DFT results

CuAc2O4 (I4/mmm, tetragonal); r²SCAN; enthalpy of formation -2.84 eV per atom